First-principles data

r2SCAN gives AuInTe2 (#1) (-1.6% equibiaxial strain in (001)) a maximum first-shell In–neighbour separation r_max of 2.916 Å and a lattice strain perpendicular to the (001) planes of 1.323 %.
r2SCAN predicts that ordered InAs0.4Sb0.6 (#44) (-4.5% equibiaxial strain in (001)) has a maximum first-shell In–neighbour separation r_max of 2.804 Å and a lattice strain perpendicular to the (001) planes of 4.703 %.
r2SCAN predicts that ordered In0.5Ga0.5As (#8) (-0.75% equibiaxial strain in (001)) has a maximum first-shell In–neighbour separation r_max of 2.650 Å and a lattice strain perpendicular to the (001) planes of 0.577 %.
r2SCAN gives SrIn2I4 (#12) (under an applied pressure of 1 GPa) a maximum first-shell In–neighbour separation r_max of 4.044 Å and a volumetric strain of -7.881 %.
r2SCAN gives In4Sn (#12) (+1.5% equibiaxial strain in (001)) (remark: doubtful) a maximum first-shell In–neighbour separation r_max of 3.751 Å.
r2SCAN gives thortveitite-type In2Ge2O7 (C2/m) (+0.5% biaxial strain in the (001) plane) a maximum first-shell In–neighbour separation r_max of 2.241 Å and a lattice strain perpendicular to the (001) planes of -0.533 %.
r2SCAN predicts that In2BNP2 (#8) ([001] axis strained uniaxially by -0.75%) has a maximum first-shell In–neighbour separation r_max of 2.216 Å and a mean lateral strain ε_lat of 0.257 %.
r2SCAN predicts that ordered InP0.6As0.2Sb0.2 (#8) (+1.5% equibiaxial strain in (001)) has a maximum first-shell In–neighbour separation r_max of 2.821 Å and a lattice strain perpendicular to the (001) planes of -1.337 %.
r2SCAN predicts that Ba2AuIn3 (#8) (+3% equibiaxial strain in (001)) has a maximum first-shell In–neighbour separation r_max of 3.259 Å and a lattice strain perpendicular to the (001) planes of -2.467 %.
HSE06 gives indium tantalate (InTaO4) (#65) a maximum first-shell In–neighbour separation r_max of 2.235 Å.
r2SCAN predicts that ordered Al0.25In0.75P0.75Sb0.25 (#6) ([100] axis strained uniaxially by +1.2%) has a maximum first-shell In–neighbour separation r_max of 2.793 Å and a mean lateral strain ε_lat of -0.402 %.
HSE06 predicts that ordered In0.2Ga0.6Al0.2As0.4Sb0.6 (#8) (under an applied pressure of 4.5 GPa) has a maximum first-shell In–neighbour separation r_max of 2.736 Å and a volumetric strain of -6.519 %.
r2SCAN predicts that NaIn2GaI4 (#10) ([001] axis strained uniaxially by +1.5%) has a maximum first-shell In–neighbour separation r_max of 3.514 Å and a mean lateral strain ε_lat of -0.580 %.
r2SCAN predicts that ordered YSc0.5In0.5N2 (#65) has a maximum first-shell In–neighbour separation r_max of 2.487 Å.
r2SCAN predicts that barium indate (Ba2In2O5) (#46) has a maximum first-shell In–neighbour separation r_max of 2.318 Å.
r2SCAN gives ordered In0.5Al0.5P0.5As0.5 (#25) (-2.4% equibiaxial strain in (010)) a maximum first-shell In–neighbour separation r_max of 2.576 Å and a lattice strain perpendicular to the (010) planes of 1.691 %.